Calculated properties

Co2IrO4 (Imma) | r2SCAN+U (remark: the magnetic order is undecided) | maximum local moment m_max: 2.57 Bohr magnetons | net magnetization: 0.00 T | abs(P(E_F)): 41 % | energy advantage of parallel spin alignment over the best alternative arrangement: -12 meV per magnetic atom
CuMn3F8 (C2/m) | r2SCAN+U | maximum local moment m_max: 4.19 Bohr magnetons | net magnetization: 1.09 T | energy advantage of parallel spin alignment over the best alternative arrangement: -38 meV per magnetic atom
TiNb2O4 (P-1) | r2SCAN+U | maximum local moment m_max: 0.65 Bohr magnetons | net magnetization: 0.00 T | abs(P(E_F)): 0.00 % | energy advantage of parallel spin alignment over the best alternative arrangement: -10 meV per magnetic atom
Li5Fe7O3F13 (P1) | r2SCAN+U (remark: the magnetic order is undecided) | maximum local moment m_max: 3.38 Bohr magnetons | net magnetization: 0.44 T | energy advantage of parallel spin alignment over the best alternative arrangement: -40 meV per magnetic atom
Na2Fe2F7 (Imma) | r2SCAN+U | maximum local moment m_max: 4.07 Bohr magnetons | net magnetization: 0.08 T | energy advantage of parallel spin alignment over the best alternative arrangement: -35 meV per magnetic atom [measured: Na2Fe2F7 (weberite): saturation moment per atom = 0.0682 μB (4.2 K)]
Sc2Co2Ru2SnSb (P4mm) | r2SCAN meta-GGA | maximum local moment m_max: 1.15 Bohr magnetons | net magnetization: 0.00 T | abs(P(E_F)): 0.00 % | energy advantage of parallel spin alignment over the best alternative arrangement: -12 meV per magnetic atom
CsTiS2 (I-4m2) | HSE06 hybrid DFT (remark: the magnetic order is undecided) | maximum local moment m_max: 0.82 Bohr magnetons | net magnetization: 0.10 T | energy advantage of parallel spin alignment over the best alternative arrangement: 0.0 meV per magnetic atom
Bi2FePdO6 (P21/c) | r2SCAN+U+rVV10 | maximum local moment m_max: 3.89 Bohr magnetons | net magnetization: 0.00 T | abs(P(E_F)): 0.00 % | energy advantage of parallel spin alignment over the best alternative arrangement: -95 meV per magnetic atom
SrCu2F6 (C2/c) | r2SCAN meta-GGA | maximum local moment m_max: 0.76 Bohr magnetons | net magnetization: 0.00 T | energy advantage of parallel spin alignment over the best alternative arrangement: -1 meV per magnetic atom
KV4O10 (Pma2) | r2SCAN+U | maximum local moment m_max: 0.61 Bohr magnetons | net magnetization: 0.00 T | energy advantage of parallel spin alignment over the best alternative arrangement: -12 meV per magnetic atom
MnCo3Ni4B4 (P-3m1) | r2SCAN meta-GGA (remark: the magnetic order is undecided) | maximum local moment m_max: 3.54 Bohr magnetons | net magnetization: 0.34 T | abs(P(E_F)): 7 % | energy advantage of parallel spin alignment over the best alternative arrangement: 1 meV per magnetic atom
La3PdAlS7 (P6_3) | r2SCAN meta-GGA | maximum local moment m_max: 0.64 Bohr magnetons | net magnetization: 0.00 T | energy advantage of parallel spin alignment over the best alternative arrangement: -48 meV per magnetic atom
Mn2Ni3Si3 (Pbam) | r2SCAN meta-GGA | maximum local moment m_max: 2.93 Bohr magnetons | net magnetization: 0.00 T | abs(P(E_F)): 0.00 % | energy advantage of parallel spin alignment over the best alternative arrangement: -8 meV per magnetic atom
Cu2ZnRuO4 (C2/m) | r2SCAN meta-GGA | maximum local moment m_max: 1.09 Bohr magnetons | net magnetization: 0.00 T | energy advantage of parallel spin alignment over the best alternative arrangement: -14.7 meV per magnetic atom
AuCrF3 (P4/nmm) | r2SCAN+U (remark: the magnetic order is undecided) | maximum local moment m_max: 2.26 Bohr magnetons | net magnetization: 0.00 T | abs(P(E_F)): 0.00 % | energy advantage of parallel spin alignment over the best alternative arrangement: -1 meV per magnetic atom
FeCoGe2 (Cmmm) | r2SCAN meta-GGA | maximum local moment m_max: 2.03 Bohr magnetons | net magnetization: 0.29 T | abs(P(E_F)): 24 % | energy advantage of parallel spin alignment over the best alternative arrangement: -16.2 meV per magnetic atom